Formula	Symmetry	System	Theory	Remark	Result
zirconium nitride (ZrN)	Fm-3m	tensile loading in the [221] direction, uniaxial stress state	r2SCAN	-	ε<sub>trans</sub> along [1-10] at ε<sub>axial</sub> = +1% -0.4 %; ε<sub>trans</sub> along [1-10] at ε<sub>axial</sub> = +2.5% -0.9 %; ε<sub>trans</sub> along [1-10] at ε<sub>axial</sub> = +5% -1.7 %; ε<sub>trans</sub> along [1-10] at ε<sub>axial</sub> = +7.5% -2.4 %; ε<sub>trans</sub> along [1-10] at ε<sub>axial</sub> = +10% -2.9 %; ε<sub>trans</sub> along [1-10] at ε<sub>axial</sub> = +12.5% -3.3 %
gallium nitride (GaN)	F-43m	tensile loading in the [110] direction, uniaxial stress state	r2SCAN	-	ε<sub>trans</sub> along [001] at ε<sub>axial</sub> = +30% -20.7 %; ε<sub>trans</sub> along [001] at ε<sub>axial</sub> = +32.5% -24.6 %
CuI	F-43m	in tension along [110], other stresses relaxed	r2SCAN	past the first instability in r2SCAN	ε<sub>trans</sub> along [001] at ε<sub>axial</sub> = +17.5% -13.5 %; ε<sub>trans</sub> along [001] at ε<sub>axial</sub> = +20% -15.6 %; ε<sub>trans</sub> along [001] at ε<sub>axial</sub> = +22.5% -17.7 %; ε<sub>trans</sub> along [001] at ε<sub>axial</sub> = +25% -19.6 %
hafnium nitride (HfN)	Fm-3m	tensile loading in the [110] direction, uniaxial stress state	r2SCAN	-	ε<sub>trans</sub> along [001] at ε<sub>axial</sub> = +15% -2.3 %; ε<sub>trans</sub> along [001] at ε<sub>axial</sub> = +17.5% -2.8 %